First-principles data

## Sc2RhIn8 [P4/mmm]
BLYP results
average DOS within approximately ±0.4 eV of the Fermi level: 0.399 states/eV per atom